Task: estimate the DD-r2SCAN result for Fe_Ga in CuAu-type In0.5Ga0.5As (ordered phase of the alloy, minimum-energy defect configuration at each q) (remark: not checked against measurements).
Answer: relaxation volume (charge 0) -1.1 Å³, slope of the formation energy with tensile biaxial strain in the (001) plane (charge 0) -5 meV/% and slope of the formation energy with tensile strain under uniaxial stress along [100] of the tetragonal cell (charge 0) -2 meV/%

Task: estimate the HSE06 on r2SCAN geometries result for GaSb (space group F-43m) doped with Ge to 1.1×10²¹ cm⁻³ (6.25% substitution of Ga) (regular array of uncharged dopant atoms, r2SCAN+rVV10-optimized cell of the undoped host, spin-orbit effects omitted) (remark: not checked against measurements).
Answer: energy of the conduction valley at L relative to the band edge (undoped host) 0.178 eV, change on doping in the energy of the conduction valley at L relative to the band edge 0.171 eV, energy of the conduction valley at 0.81 of the way from Γ to X relative to the band edge (undoped host) 0.527 eV and change on doping in the energy of the conduction valley at 0.81 of the way from Γ to X relative to the band edge 0.094 eV

Q: What does HSE06 on r2SCAN geometries give for the recoil ejection of Br from the surface of hydroxylated α-Al2O3(0001), with 15.3 bridging OH per nm², then modified (OH replaced by Br: 0.7 per nm²) (1.37 nm² slab at 0 K, outermost Br launched along the outward normal, 1 bond to substrate Al) (remark: not checked against measurements)?
A: The frozen-atom removal energy (to take neutral Br far away with every atom frozen) is 4.69 eV.

Task: estimate the r2SCAN with semicore states result for an O atom (bonded to 1 In and 3 Zn at 1.94 to 2.11 Å) in amorphous indium zinc oxide with an atomic In:Zn ratio of 1:3 (pristine, quenched model 5) (remark: such values missed their lab check; a learned potential made the glass).
Answer: quadrupole coupling C_Q of ¹⁷O 0.66 MHz

Q: What does r2SCAN+rVV10 give for 2H-MoS2 (P63/mmc) with Te on 1% of the S sites (3.7×10²⁰ cm⁻³) (bulk layered crystal, periodic array of neutral dopants, at the undoped r2SCAN+rVV10 lattice, site symmetry 3m) (remark: not checked against measurements)?
A: The mean nearest-neighbor distance of Te is 2.688 Å, the displacement of Te from the lattice site is 0.36 Å and the mean nearest-neighbor distance of the replaced atom in the undoped host is 2.405 Å.

Task: estimate the r2SCAN meta-GGA result for AlAs [F-43m] ((001)[110] shear loading, all other σ_ij = 0) (remark: this method missed its lab check).
Answer: ideal shear strength (first peak of the true stress) 13.3 GPa and ratio of the ideal strength to the shear modulus 0.228

Task: estimate the RPBE//rev-vdW-DF2 result for the reaction Cu(P(CH3)3)(acac)* → Cu(CH3C(O)CHC(CH2)O)(P(CH3)3)* + H* on Al/Cu-terminated η2-CuAl(001) (axes b < c < a) (acac: acetylacetonate) (remark: this method puts whole depositions too far uphill; a bond is so stretched that an adsorbate may be little more than its pieces).
Answer: reaction energy (each species adsorbed separately) -0.48 eV

Q: What does transition-state theory on r2SCAN+rVV10 give for the reaction Si-Si + H2S → Si-SH + H-Si of one molecule with one Si-Si bond in amorphous hydrogenated silicon carbide (a-SiC:H) containing 42 at.% hydrogen (Si40C44H60 model) (at one 2.21 Å bond picked for a low transition state, with the attacked Si bonded to 1 H, 2 C and 1 Si, and the leaving Si to 3 C and 1 Si at angles of 88°, 100° and 115° to the bond) (remark: not checked against measurements; the glass is a bond-switching model; other bonds change too; the attacked bond doesn't fully break; no tunnelling or back reaction)?
A: The log10 of the prefactor in s⁻¹ (including the zero-point term, 900 °C) is 13.5.